Simulation summary

When K2ZnH4 (space group Pnma) is calculated with r2SCAN, the E_f is -0.33 eV/atom. We ran r2SCAN on SrNiO2 (space group C2/c) and found that its E_f is -2.09 eV/atom.